Calculated properties

We ran r2SCAN on TaPd₆Cu (P4/mmm) and found that its N_5d(E_F) of Ta in states/(eV·Ta atom) is 0.65, its N_4d(E_F) of Pd in states/(eV·Pd atom) is 0.54 and its N_3d(E_F) of Cu in states/(eV·Cu atom) is 0.44.
When ZrPtZn (Pnma) is calculated with r2SCAN, the N_4d(E_F) of Zr in states/(eV·Zr atom) is 0.97, the N_5d(E_F) of Pt in states/(eV·Pt atom) is 0.18 and the N_3d(E_F) of Zn in states/(eV·Zn atom) is 0.012.